Simulation summary

When phosphorus substituting for oxygen in anticotunnite dilithium oxide (25% P substitution) is calculated with r2SCAN+D3(BJ) (remark: doubtful), the net spin magnetization integrated over the cell is 0.250 μB and the maximum site-projected spin moment is 0.114 μB.
When a neutral selenium vacancy (site 2 of 3) in W₃MoSe₃Te₅ (space group Cm, no. 8) (24 atoms per supercell) is calculated with r2SCAN+rVV10, the average outward relaxation of the first-neighbor shell around the defect is -0.097 Å and the largest atomic shift in the host crystal is 0.137 Å.
When delafossite ScAgO2 (space group R-3m) is calculated with HSE06, the ΔEf is -2.40 eV/atom.
When the BaH₂TeO₂F₄ (100) surface (space group Pmn2₁, no. 31) (t_film = 4.1 Å) is calculated with PBEsol+D3(BJ) (remark: doubtful: it includes the strain energy of another functional's geometry), the surface energy σ is 0.35 J m⁻².
We ran HSE06 on arsenic substituting for selenium in BaYAgS₂Se (space group Cmcm, no. 63) (1 in every 6 substituted) (remark: doubtful: it includes the strain energy of another functional's geometry) and found that its energy of substitution is 2.55 eV.
We ran rVV10 on Te2As2S (space group P-1) and found that its isotropic shear modulus μ (Hill approximation) is 11.22 GPa, its Hill Young's modulus EH is 28.85 GPa and its VRH Poisson's ratio is 0.285.
When scandium substituting for strontium (9-fold site) in Ruddlesden–Popper Sr₃V₂O₇ (space group I4/mmm, no. 139) (1 in every 12 substituted) is calculated with r2SCAN, the electronic DOS in a window of about ±0.4 eV centered on the Fermi energy is 0.218 states/eV per atom, the electron spin polarization in an energy window around EF is 93.80 %, the net spin magnetization integrated over the cell is 9 μB and the maximum site-projected spin moment is 1.028 μB.
When Ba₄Au₅Ge₃ (space group Cm, no. 8) is calculated with r2SCAN+SOC, the electronic DOS in a window of about ±0.4 eV centered on the Fermi energy is 0.359 states/eV per atom.
We ran HSE06 on BaAgSb (space group I4₁md, no. 109) and found that its theoretical minimum vertical band gap is 0.827 eV.
We ran PBEsol on the Ir₂Pd₃ (101̄1) surface (space group R3̄m, no. 166) (t_film = 4.7 Å) and found that its electronic DOS in a window of about ±0.2 eV centered on the Fermi energy is 1.354 states/eV per atom.
When lithium substituting for nickel (site 3 of 4) in Ti₂Co₃Ni₄Al₅ (space group P4mm, no. 99) (25% Li substitution) is calculated with vdW-DF, the electronic DOS in a window of about ±0.4 eV centered on the Fermi energy is 0.673 states/eV per atom, the electron spin polarization in an energy window around EF is 2.81 %, the net spin magnetization integrated over the cell is 0.377 μB and the maximum site-projected spin moment is 0.306 μB.
We ran r2SCAN on a 2D sheet of SiP (silicon monophosphide) and found that its a-axis lattice constant is 3.533 Å and its thickness excluding van der Waals radii is 4.308 Å.
We ran HSE03 on Ti₃V₂CN₄ (space group I4mm, no. 107) and found that its electronic DOS in a window of about ±0.4 eV centered on the Fermi energy is 0.398 states/eV per atom.
We ran r2SCAN on Ta substituting for Hf in HfIrAl5 (space group P4/mmm) (1 in 4) and found that its electronic DOS in a window of about ±0.4 eV centered on the Fermi energy is 0.341 states/eV per atom.
We ran PBEsol+DMFT on Ni₆In₂N (space group Fm3̄m, no. 225) and found that its largest long-lived d-shell local moment in the paramagnetic state is 0.070 μB, its max. instantaneous d moment is 1.024 μB and its effective mass enhancement is 1.463.
We ran HSE06 on the LaO₂ (010) surface (space group C2/m, no. 12) (t_film = 8.2 Å) and found that its surface energy σ is 0.97 J m⁻².